First-principles data

Within r2SCAN, Nd4Os6O19 in I23 is found to have a M_tot (excl. 4f) of 2 μB per formula unit and a magnetisation excluding the 4f contribution of 0.065 T.